| crystal | space group | functional | remark | energy of mixing from Ba6SSe3Te2 and Sr6SSe3Te2 in the C2/m structure [meV/atom] |
|---|---|---|---|---|
| Ba5SrSSe3Te2 | No. 8 | HSE06 | doubtful: it includes the strain energy of another functional's geometry | 3.003 |